Calculated properties

Compound; Space group; Case; Method; Result
hafnium disulphide; R3̄m, No. 166; temperature: 300 K; r²SCAN+rVV10; "median speed (heat carriers along the worst direction) 1.5 km/s; median lifetime (heat carriers along the worst direction) 48 ps"
Cl₅La₂; P2₁/m, No. 11; temperature: 600 K; r²SCAN+rVV10; "median speed (heat carriers along the best direction) 1.7 km/s; median lifetime (heat carriers along the best direction) 4.7 ps"
CuKSe; P6₃/mmc, No. 194; temperature: 300 K; r2SCAN; "median speed (heat carriers along the best direction) 2.1 km/s; median lifetime (heat carriers along the best direction) 8.1 ps"
CuLaMgP₂; P3m1, No. 156; temperature: 300 K; r2SCAN; "median speed (heat carriers along the best direction) 1.8 km/s; median lifetime (heat carriers along the best direction) 4.3 ps"
bismuth(III) telluride; R3m, No. 160; temperature: 600 K; r²SCAN+rVV10; "median speed (heat carriers along the worst direction) 0.89 km/s; median lifetime (heat carriers along the worst direction) 52 ps"
praseodymium pentaphosphide; P2₁/m, No. 11; temperature: 300 K; r2SCAN; "median speed (heat carriers along the worst direction) 1.6 km/s; median lifetime (heat carriers along the worst direction) 17 ps"
HgGa4Sb4Te; R3m; at 300 K; r²SCAN+rVV10; "median speed (heat carriers along the best direction) 1.3 km/s; median lifetime (heat carriers along the best direction) 14 ps"
ClDyH₂O₂; P2₁/m, No. 11; temperature: 300 K; r²SCAN+rVV10; "median speed (heat carriers along the best direction) 2.0 km/s; median lifetime (heat carriers along the best direction) 6.9 ps"
Rb2ThF6; P-62m; at 300 K; r2SCAN; "median speed (heat carriers along the worst direction) 1.4 km/s; median lifetime (heat carriers along the worst direction) 7.9 ps"
As₂Sr₂Zn; Cmc2₁, No. 36; temperature: 300 K; r²SCAN+rVV10; "median speed (heat carriers along the worst direction) 1.8 km/s; median lifetime (heat carriers along the worst direction) 7.7 ps"
O₆Pt₂Sn; C2/m, No. 12; temperature: 300 K; r²SCAN+rVV10; "median speed (heat carriers along the best direction) 3.5 km/s; median lifetime (heat carriers along the best direction) 23 ps"
GeO₆Pt₂; C2/m, No. 12; temperature: 600 K; r²SCAN+rVV10; "median speed (heat carriers along the worst direction) 1.3 km/s; median lifetime (heat carriers along the worst direction) 21 ps"
Cr₂O₅V; I4₁/amd, No. 141; temperature: 600 K; r²SCAN+U; "median speed (heat carriers along the best direction) 3.2 km/s; median lifetime (heat carriers along the best direction) 2.8 ps"
NiSe₃Si; C2/m, No. 12; temperature: 300 K; r²SCAN+rVV10; "median speed (heat carriers along the best direction) 2.5 km/s; median lifetime (heat carriers along the best direction) 13 ps"
PbFCl-type neodymium oxychloride; -; temperature: 300 K; r2SCAN; "median speed (heat carriers along the worst direction) 1.7 km/s; median lifetime (heat carriers along the worst direction) 9.6 ps"
GeSSe₃Zr; Cmc2₁, No. 36; temperature: 600 K; r²SCAN+rVV10; "median speed (heat carriers along the worst direction) 1.2 km/s; median lifetime (heat carriers along the worst direction) 39 ps"